tetragonal SrMgPd5P2 (P4/mmm), neutral Mg antisite on the Sr site (Mg_Sr), 36-atom supercell; r2SCAN-L; density of states within about 0.4 eV of the Fermi energy: 0.328 states/eV per atom
cubic Mg3FeO4 (Pm-3m); r2SCAN; density of states within about 0.4 eV of the Fermi energy: 0.325 states/eV per atom; spin polarization near the Fermi level: -99.96 %; largest on-site spin moment: 3.642 μ_B; energy relative to the composition-weighted average of FeO and MgO in their Fm-3m forms: 45.70 meV atom⁻¹
orthorhombic AuCu3In (Imma); r2SCAN+SOC; density of states within about 0.2 eV of the Fermi energy: 0.281 states/eV per atom
LaY3Si4 (Cm); optB88-vdW (remark: doubtful: it includes the strain energy of another functional's geometry); ΔHf: -0.78 eV per atom
orthorhombic HfTiSi (Pnma); PBEsol; density of states within about 0.4 eV of the Fermi energy: 0.948 states/eV per atom; modulus of rigidity (Hill average): 74.12 GPa; aggregate Young's modulus Y (VRH): 190.8 GPa; νH: 0.287; polycrystalline longitudinal elastic wave velocity vl: 5.446 km/s; transverse wave speed cT in a polycrystalline solid: 2.975 km/s
tetragonal CdHg2S3 (I-4m2), neutral vacant Cd site (Va_Cd), 30-atom host supercell, chemical potentials taken from the elemental phases; r2SCAN; energy of formation: 3.99 eV
trigonal Ta3NbV2C6 (P3m1); rev-vdW-DF2; density of states within about 0.4 eV of the Fermi energy: 0.414 states/eV per atom
trigonal SnTe (P-3m1), neutral F in an interstitial position (F_i), 36-atom cell, Te-rich growth conditions; r2SCAN (remark: doubtful); energy of formation: -3.03 eV
Au2CuSn3 (C2/m), (100) surface, 13.0 Å film; PBEsol; density of states within about 0.2 eV of the Fermi energy: 0.387 states/eV per atom
monoclinic HfNb2Mo8 (C2/m), Pb atom occupying a Nb lattice site (Pb_Nb), 25% Pb-doped; HSE06; density of states within about 0.4 eV of the Fermi energy: 0.500 states/eV per atom
rhombohedral MgCN2 (R-3m), Pd atom occupying a Mg lattice site (Pd_Mg), site fraction 1/16; HSE06; calculated E_gap (HOMO-LUMO): 2.441 eV; total magnetic moment per cell: 2 μ_B; largest on-site spin moment: 1.259 μ_B
monoclinic K2H2MnOF5 (P21/m), S atom occupying an O lattice site (S_O), site fraction 1/4; HSE06 (remark: not the ground state); calculated largest Eg near the Fermi energy: 3.252 eV; calculated E_gap (HOMO-LUMO): 3.252 eV; total magnetic moment per cell: 16 μ_B; largest on-site spin moment: 3.474 μ_B
monoclinic IrInO4 (P2/c); r2SCAN; density of states within about 0.4 eV of the Fermi energy: 0.693 states/eV per atom
monoclinic NbV3Cu8 (C2/m); PET-OMat-S (machine-learned potential); bulk modulus: 160 GPa
orthorhombic Ti5Ru6Zn (Immm), neutral vacant Ru site (Va_Ru) (next to 6 Ru, 6 Ti and 2 Zn), 24-atom host supercell, chemical potentials taken from the elemental phases; HSE06 (remark: doubtful: it includes the strain energy of another functional's geometry); energy of formation: 2.91 eV
Zr2PdNi2, (100) surface slab, thickness t ≈ 10 Å (ordered-cell indices), Au substitution at the outermost Ni sites; HSE06; calculated energy band gap: 0.00 eV